DFT results

- amorphous phase of In-Ga-Zn-O with 1:3:2 cation stoichiometry, O atom (bonded to 1 In, 1 Ga and 2 Zn; 3.05 Å from the defect) at interstitial H (charge -1; as H on metal; nearest metals Zn at 1.9 Å, In at 1.9 Å, Ga at 2.6 Å, In at 2.8 Å and Zn at 2.8 Å): LAK on r2SCAN geometries (remark: such values missed their lab check; a learned potential made the glass; usually not the lowest form at this charge; includes a lasting rearrangement of the glass) electric quadrupole coupling constant C_Q of the O-17 nucleus 2.25 MHz
- Ga-Zn-O in the amorphous phase (Ga:Zn at. ratio 2:1), O atom (bonded to 2 Ga and 2 Zn; 2.98 Å from the defect) at an O vacancy holding one H (charge -1; as H on metal; the missing O was bonded to 2 Ga and 1 Zn; nearest metals Ga at 1.3 Å, Ga at 2.0 Å, Zn at 2.1 Å, Ga at 3.1 Å and Ga at 3.3 Å): LAK on r2SCAN geometries (remark: such values missed their lab check; a learned potential made the glass; metals trap two of the electrons, and in HSE06 such forms are almost never as stable as charge +1) electric quadrupole coupling constant C_Q of the O-17 nucleus -2.55 MHz
- amorphous phase of In-Ga-Zn-O with 1:2:1 cation stoichiometry, O atom (bonded to 2 In and 1 Zn at 1.93 to 2.12 Å), quenched sample no. 2, free of defects: r2SCAN with semicore states (remark: such values missed their lab check; a learned potential made the glass) electric quadrupole coupling constant C_Q of the O-17 nucleus 4.24 MHz
- amorphous In-Ga-Zn oxide (In:Ga:Zn = 4:2:3), O atom (bonded to 3 In; 3.03 Å from the defect) at interstitial H (charge -1; as a hydroxyl; nearest metals Zn at 2.6 Å, In at 2.6 Å, In at 2.7 Å, Ga at 2.8 Å and Ga at 3.1 Å): HSE06 on r2SCAN geometries (remark: such values missed their lab check; a learned potential made the glass; it may ionize in a larger cell; metals trap two of the electrons, and in HSE06 such forms are almost never as stable as charge +1) electric quadrupole coupling constant C_Q of the O-17 nucleus 5.69 MHz
- non-crystalline InGaZnO4 formed by cooling at 3 kelvin per picosecond, O atom (bonded to 1 In, 2 Ga and 1 Zn; 2.83 Å from the defect) at an O vacancy (charge +2; the missing O was bonded to 1 In, 1 Ga and 2 Zn; nearest metals Zn at 2.2 Å, In at 2.5 Å, Ga at 2.7 Å, Zn at 3.0 Å and In at 3.5 Å): HSE06 on r2SCAN geometries (remark: such values missed their lab check; a learned potential made the glass; includes a lasting rearrangement of the glass) electric quadrupole coupling constant C_Q of the O-17 nucleus 3.16 MHz
- amorphous phase of In-Ga-Zn-O with 3:1:2 cation stoichiometry, O atom (bonded to 2 In, 1 Ga and 1 Zn; to 1 In, 1 Ga and 1 Zn without the defect; 3.27 Å from the defect) at an O vacancy holding one H (charge +1; as H on metal; the missing O was bonded to 3 In; nearest metals In at 2.0 Å, In at 2.3 Å, In at 2.5 Å, Zn at 3.6 Å and In at 3.7 Å): DFT (r2SCAN) (remark: such values missed their lab check; a learned potential made the glass) electric quadrupole coupling constant C_Q of the O-17 nucleus -3.46 MHz, asymmetry parameter of the nuclear quadrupole interaction 0.70
- In-Zn-O in the amorphous phase (In:Zn at. ratio 1:5), O atom (bonded to 4 Zn at 1.94 to 2.36 Å), quenched sample no. 1, free of defects: DFT (r2SCAN) (remark: such values missed their lab check; a learned potential made the glass) electric quadrupole coupling constant C_Q of the O-17 nucleus -2.38 MHz, asymmetry parameter of the nuclear quadrupole interaction 0.54
- amorphous In2O3, O atom (bonded to 4 In; 2.66 Å from the defect) at an O vacancy (charge +2; the missing O was bonded to 4 In; nearest metals In at 2.3 Å, In at 2.5 Å, In at 2.5 Å, In at 2.6 Å and In at 3.1 Å): DFT (r2SCAN) (remark: such values missed their lab check; a learned potential made the glass) electric quadrupole coupling constant C_Q of the O-17 nucleus -3.16 MHz, asymmetry parameter of the nuclear quadrupole interaction 0.22